MgO, B_Mg-B_Mg associate, charge -1, spin 1/2, about C2v symmetry, nucleus: Mg with 6 O at 2.03 to 2.18 Å, 2.67 Å from the atom with the most spin, mean of 4 alike
functional: HSE06
remark: the isotropic part lacks core polarization
isotropic ²⁵Mg hyperfine coupling a: 0.97 MHz
axial ²⁵Mg hyperfine coupling b (A∥ = a + 2b): 0.11 MHz